Calculated properties

| Compound | System | Theory | Remark | Stable charge across the gap of 4H-SiC [e] |
|---|---|---|---|---|
| C dangling bond (backed by three C, a C on a Si site of the top layer) with added Br near the interface of SiO2 on the polar faces of 4H-SiC (model 4) | d = 1.1 Å into 4H-SiC, interface 1: SiO2/Si-face 4H-SiC(0001) | HISS | one site in one model; shallow levels aren't counted; a lower structure may be missing; its depth differs with its charge | 0.00 |